BaMgCu₂ in R-3m was studied in r2SCAN, where its heat of formation equals -0.04 eV per atom.

Rb₂CeNd₂Se₆ in C2/m was studied in r2SCAN+rVV10, where its heat of formation equals -1.95 eV per atom.

Sr₃Cu₄Si₄ in Immm was studied in r2SCAN, where its heat of formation equals -0.38 eV per atom.

C10H13ClN6O3 in P-1 was studied in r2SCAN+rVV10, where its heat of formation equals -0.27 eV per atom.

Within r2SCAN, LaMg₂Co₉ in R-3m is found to have a heat of formation of 0.04 eV per atom.

double perovskite Sr₂NiTeO₆ in C2/m was studied in r2SCAN+U, where its heat of formation equals -2.23 eV per atom.

PtBiSb in P2₁3 was studied in r2SCAN, where its heat of formation equals -0.39 eV per atom.

In experiments on SiC (phase not stated), the formation enthalpy is -65.3 kJ/mol (298 K). Within r2SCAN, 84R-SiC is found to have a heat of formation of -0.30 eV per atom.

RhCu₅ in Cmmm was studied in r2SCAN, where its heat of formation equals 0.01 eV per atom.

TlMn₃(BO₃)₄ in C2 was studied in r2SCAN+U, where its heat of formation equals -2.18 eV per atom.

Within r2SCAN, VPd₄Pt₄ in I4/mmm is found to have a heat of formation of -0.25 eV per atom.

NbMnRu2 in Fm-3m was studied in r2SCAN, where its heat of formation equals -0.31 eV per atom.

BaNi₂SnSb in P4/nmm was studied in r2SCAN, where its heat of formation equals -0.49 eV per atom.

Within r2SCAN, Pd₃Pt₂Bi₂ in C2/m is found to have a heat of formation of -0.14 eV per atom.

Within r2SCAN, Ba₂MgAu₃Ge₄ in P-4m2 is found to have a heat of formation of -0.55 eV per atom.

Within r2SCAN, Y₅Ir₂O₁₂ in C2/m is found to have a heat of formation of -2.87 eV per atom.

Within r2SCAN, Ta₂TeSe₂ in P2₁/m is found to have a heat of formation of -0.71 eV per atom.

C₈H₉NO₃ in P-1 was studied in r2SCAN+rVV10, where its heat of formation equals -0.34 eV per atom.

Within r2SCAN, HfCo₂Sn₂ in Pmmn is found to have a heat of formation of -0.22 eV per atom.

La₂Rh₃Al₅ in Ibam was studied in r2SCAN, where its heat of formation equals -0.84 eV per atom.

Na₂MgIn in F-43m was studied in r2SCAN, where its heat of formation equals -0.12 eV per atom.

Y₃Pd₄Zn₂ in C2/m was studied in r2SCAN, where its heat of formation equals -0.78 eV per atom.

Mn₂AsP in Pmma was studied in r2SCAN, where its heat of formation equals -0.46 eV per atom.

Sc4AuGeC in Cmcm was studied in r2SCAN, where its heat of formation equals -0.77 eV per atom.

delta-FeAl₃Si₂ in Pbcn was studied in r2SCAN, where its heat of formation equals -0.15 eV per atom.

Eu₃Re₂O₁₀ in C2/m was studied in r2SCAN, where its heat of formation equals -2.55 eV per atom.

Within r2SCAN, Y₂MnGe₂ in C2/m is found to have a heat of formation of -0.83 eV per atom.

Within r2SCAN, HfTi₃ in Pmmn is found to have a heat of formation of 0.03 eV per atom.

Within r2SCAN+U, rhombohedral PrMn₇O₁₂ is found to have a heat of formation of -2.26 eV per atom.

Within r2SCAN, Fe₄Pt₅ in I4/mmm is found to have a heat of formation of -0.25 eV per atom.

Within r2SCAN, LaYAg in Cmcm is found to have a heat of formation of -0.16 eV per atom.

Within r2SCAN, Ba₂HoCu₃O₇ in Pmmm is found to have a heat of formation of -2.07 eV per atom.